DFT results

With HSE06 ΔSCF, we obtain for a C atom (bonded to 1 H at 1.09 Å and 3 Si at 1.87 to 1.92 Å; 0.9 Å into the 4H-SiC from the interface at the C face (000-1) of 4H-SiC) in a stack of nitrided SiO2 on the (0001) and (000-1) faces of 4H-SiC (remark: atoms' shifts narrowly missed their lab check; one small model of the interface) a core-level C 1s binding-energy shift (relative to the mean line inside the 4H-SiC) of 0.53 eV.

Calculations on Mg on Si's site in 4H-SiC (P63mc) (4H polytype, charge -2, on the Si site with 4 C at 1.88 to 1.89 Å, atom: C with 3 Si at 1.81 Å and 1 Mg at 2.08 Å, 2.1 Å from the defect) with HSE06 ΔSCF on r2SCAN geometries (remark: such values missed their lab check) yield a core-level C 1s binding-energy shift (relative to the same site in the perfect crystal) of -2.05 eV and a core-level C 1s binding-energy shift (relative to the mean over C's sites in the perfect crystal) of -2.07 eV.

With HSE06 ΔSCF on r2SCAN+rVV10 geometries, we obtain for a C atom (in C12H14Hf; bonded to 3 H and C; one of 2 alike) of the adsorbed product of the step O-Hf(MeCp)2(OMe)* + H → O-Hf(MeCp)2* + MeOH (earlier: Hf(MeCp)2Me(OMe) binds at O-H and loses Me as CH4) on α-cristobalite SiO2(101) with 4.9 Q³ silanols/nm² (coverage 0.61 per nm²) (remark: not checked against measurements; the product may have lower forms) a core-level C 1s binding-energy shift (relative to C bonded to 3 H and C in gaseous Hf(MeCp)2Me(OMe)) of -0.24 eV.

Calculations on a C atom (bonded to O and Co; one of 6 alike) of intact adsorbed dicobalt hexacarbonyl tert-butylacetylene on (111) surface of iridium with 25% of its fcc hollows occupied by oxygen in a 2×2 superstructure (coverage 0.98 per nm²) with RPBE ΔSCF on r2SCAN+rVV10 geometries (remark: not checked against measurements; at best metastable, as a reacted form is lower) yield a core-level C 1s binding-energy shift (relative to C bonded to O and Co in gaseous CCTBA, after adding the adsorbate-free surface's work function) of -1.27 eV.